Simulation summary

Mg5CdS6(010) in C2/m, 11.1 Å thick by HSE12 → E_vac − E_CBM 3.0 eV
VAlO3 in P21/m, (100) surface, 14.7 Å film by HISS (remark: not the ground state) → E_vac − E_CBM 3.4 eV
Sn2Si5C in Cm, (010) surface, 3.9 Å film by HSE06 → E_vac − E_CBM 4.1 eV
LiNbWO6(100) in P-421m, 4.7 Å thick by optB88-vdW → E_vac − E_CBM 4.2 eV